First-principles data

VO2, sheet
functional: PW91
spin polarisation in the vicinity of the Fermi level: 99.98 %

Ni₂ZnSi (Fm3̄m), same cell size and shape as Ni₂ZnGe
functional: PBEsol
compression modulus: 152 GPa